{"compound": "interstitial Cl inside the layer in free-standing monolayer ZrNCl (β)", "method": "hybrid DFT (HSE06)", "remark": "the same atoms are lower as another defect; not checked against measurements", "binding energy of the free neutral atom to the sheet (positive if bound) [eV]": -3.47}
{"compound": "isolated manganese adatom on an unsupported 2H-WS2 monolayer", "method": "hybrid DFT (HSE06)", "remark": "not checked against measurements", "binding energy of the free neutral atom to the sheet (positive if bound) [eV]": 0.09}
{"compound": "an adatom of Y on free-standing monolayer 1T-PtSe2", "method": "r2SCAN+rVV10", "remark": "depends on the cell's size; the same atoms are lower as another defect; not checked against measurements", "binding energy of the free neutral atom to the sheet (positive if bound) [eV]": 4.97}
{"compound": "an adatom of Mn on free-standing monolayer 2H-MoS2", "method": "r2SCAN+rVV10", "remark": "not checked against measurements", "binding energy of the free neutral atom to the sheet (positive if bound) [eV]": 1.14}